a single Os atom adsorbed on Ti(0001) was studied in PBEsol (remark: the program warned about an electronic state), where its distance to the nearest Ti atom (at the easiest hop's saddle) equals 2.27 Å, its height above the clean surface's outermost atom (at the easiest hop's saddle) equals 1.56 Å and its magnitude of its Hirshfeld spin moment (at the easiest hop's saddle) equals 0.00 μB.
a single Co adatom on two layers of pseudomorphic Ti on Ta(110) was studied in PBEsol (remark: functionals disagree on its spin; the added element's arrangement is assumed), where its distance to the nearest Ti atom (at the easiest hop's saddle) equals 2.17 Å, its height above the clean surface's outermost atom (at the easiest hop's saddle) equals 1.58 Å and its magnitude of its Hirshfeld spin moment (at the easiest hop's saddle) equals 0.00 μB.